revTPSS predicts that InScB2S6 in R-3 has a formation energy from the elements of -0.8 eV atom⁻¹.

SevenNet-l3i5 (machine-learned potential) predicts that HfSiC2 in R3m has a formation energy from the elements of 0.0 eV atom⁻¹.

DFT (PBE) predicts that the strontium scandium zirconium oxide SrSc2ZrO6 in R32 has a formation energy from the elements of -3.2 eV atom⁻¹.

PBE+U gives the gadolinium cobalt boride GdCo12B6 in R-3m a formation energy from the elements of -0.3 eV atom⁻¹.

DFT (PBE) gives Cu5ZnO6 in Amm2 (remark: doubtful: it includes the strain energy of another functional's geometry) a formation energy from the elements of -0.5 eV atom⁻¹.

PET-OMAD-S (machine-learned potential) gives the copper mercury chloride Cu2HgCl4 in I-42m a formation energy from the elements of -0.5 eV atom⁻¹.

PBEsol+SOC predicts that intermetallic NbRe2 in P-3m1 (remark: doubtful: it includes the strain energy of another functional's geometry) has a formation energy from the elements of 0.1 eV atom⁻¹.

PW91 gives ordered Zr0.5Hf0.5Se2 in P-4m2 a formation energy from the elements of -1.1 eV atom⁻¹.

MACE-MPA-0 (machine-learned potential) predicts that YSi2TaO8 in I-4m2 has a formation energy from the elements of -3.1 eV atom⁻¹.

DFT (PBE) gives intermetallic NiCu in Pm-3m (remark: doubtful: it includes the strain energy of another functional's geometry) a formation energy from the elements of 0.1 eV atom⁻¹.

When GeTe (R3m) is measured, the formation enthalpy is -7.8 kcal/mol (298 K). DFT (PBEsol) gives alpha-GeTe in R3m a formation energy from the elements of -0.1 eV atom⁻¹.

DFT (PBE) gives intermetallic NiCuAl2 in P4/mmm a formation energy from the elements of -0.4 eV atom⁻¹.